Computed values

Formula & Space group & Case & Method & Result \\
\hline
Ba₃Zn₂O₅ & Ccce & - & r²SCAN & volume 17.4 Å³/atom \\
Mg₃IrO₆ & Ia-3 & transition: Néel & r2SCAN fit to orders & mean-field Néel temperature by the fit to orders 279 K; Curie-Weiss temperature by the fit to orders -305 K; magnon bandwidth by the fit to orders 48 meV; magnon speed by the fit to orders 20.0 km/s \\